Calculated properties

Q: What does HSE06 give for the (Y_Al + N_O) complex in α-Al2O3 (in its lowest form at each charge) (remark: the pair may not be bound; the supercell may bias an open shell's anisotropy; not checked against measurements)?
A: The ε(0/-1) − E_VBM at ΔV/V = -1.5% (hydrostatic) is 3.309 eV, the ε(0/-1) − E_VBM at ΔV/V = +1.5% (hydrostatic) is 3.254 eV, the thermodynamic transition level ε(0/-1) relative to the valence band maximum under -2% biaxial strain in the (001) plane is 3.315 eV, the thermodynamic transition level ε(0/-1) relative to the valence band maximum under +2% biaxial strain in the (001) plane is 3.052 eV, the (0/-1) charge transition level above the VBM at -1% strain under uniaxial stress along [100], most favorable defect orientation is 3.282 eV and the (0/-1) charge transition level above the VBM at +1% strain under uniaxial stress along [100], most favorable defect orientation is 3.240 eV.

Q: What does HSE06 on r2SCAN geometries give for an O atom (bonded to 1 In, 1 Ga and 1 Zn; 2.22 Å from the defect) at interstitial H (charge -1; as a hydroxyl; nearest metals Ga at 2.4 Å, Ga at 2.7 Å, Ga at 2.7 Å, Zn at 2.7 Å and Zn at 2.7 Å) in amorphous In-Ga-Zn oxide (In:Ga:Zn = 1:3:2) (remark: such values missed their lab check; a learned potential made the glass; metals trap two of the electrons, and in HSE06 such forms are almost never as stable as charge +1; includes a lasting rearrangement of the glass; the sign means little, as η is near 1)?
A: The oxygen-17 quadrupolar coupling C_Q is -3.63 MHz.

Q: What does r2SCAN + harmonic transition-state theory give for interstitial Ar diffusion in AlTi (No. 123) (in the slowest direction, along [001]) (remark: not checked against measurements; run without spin, though r2SCAN would give the crystal moments; most of the impurity would be trapped at vacancies, so a measured diffusivity would be lower; reaching this path from the most stable site may cost more)?
A: The log₁₀ D (D in m²/s) at 100 °C is -23.3, the log₁₀ D (D in m²/s) at 400 °C is -15.4, the log₁₀ D (D in m²/s) at 800 °C is -11.8, the Arrhenius activation energy E_a of diffusion at 400 °C is 1.31 eV and the log10 of the diffusion pre-exponential factor D_0 (m²/s) at 400 °C is -5.6.

Task: estimate the r2SCAN result for a Zn atom (bonded to 3 O; 3.65 Å from the defect) at an O vacancy (charge +2; the missing O was bonded to 2 Ga and 1 Zn; nearest metals Zn at 1.8 Å, Ga at 2.1 Å, Ga at 2.6 Å, Zn at 3.0 Å and Ga at 3.3 Å) in amorphous Ga-Zn oxide (Ga:Zn = 2:1) (remark: not checked against measurements; a learned potential made the glass; without the cell's charged background, about 0.2 eV higher per unit of positive charge; with the core hole its sign may differ).
Answer: ΔE_B(Zn 1s, initial state) with respect to the pristine-film Zn average 0.26 eV and Zn 1s binding energy shift in the initial-state approximation, relative to the same atom without the defect -0.08 eV

Task: estimate the r2SCAN result for an N vacancy with added 2 H near the interface of pseudomorphic Al0.25Ga0.75N on GaN(0001) (1.6 Å into the GaN from interface 1, the Ga face, (0001), of GaN against Al0.25Ga0.75N) (remark: one site in one model; a metastable level in HSE06; the passivant doesn't stay bonded at the defect; its depth differs with its charge; the same calculation in HSE06 missed its lab check).
Answer: ε(+3/+2) − E_VBM, GaN 1.62 eV

Task: estimate the vdW-DF2 result for NF3 on the bare copper (100) surface (coverage 0.99 per nm², reacted: split into NF (on Cu) and 2 × F (on Cu), 2 F-N bonds opened) (remark: the same calculation in r2SCAN+rVV10 missed its lab check; other products may be lower).
Answer: energy of reactive adsorption from the gas phase, negative for exothermic adsorption -5.09 eV

Task: estimate the HSE06 result for C on B's site next to a vacancy of N in h-BN (P63/mmc) (at the measured lattice, charge -1, spin 1/2, about C1 symmetry, nucleus: B with 2 N at 1.44 to 1.54 Å and 1 C at 1.71 Å, 1.71 Å from the atom with the most spin) (remark: this charge is never the stable one; in a test radical the isotropic part was over 25% off the all-electron value).
Answer: A(¹¹B) principal value (smallest in magnitude) -21.0 MHz, middle ¹¹B hyperfine tensor eigenvalue (ordered by magnitude) -25.4 MHz, ¹¹B hyperfine tensor eigenvalue of largest magnitude -29.1 MHz and core-polarization contribution to the ¹¹B isotropic hyperfine coupling constant -1.48 MHz

Q: What does r2SCAN give for P on Si's site next to P on Si's site in Si2N2O (Cmc21) (in its lowest form at each charge) (remark: not checked against measurements)?
A: The (0/2−) level relative to the valence band maximum is 4.76 eV, the pressure derivative of the (0/-2) level position above the valence-band maximum is 44 meV/GPa and the d(E_C − E_T)/dp, 0/-2 level is 22 meV/GPa.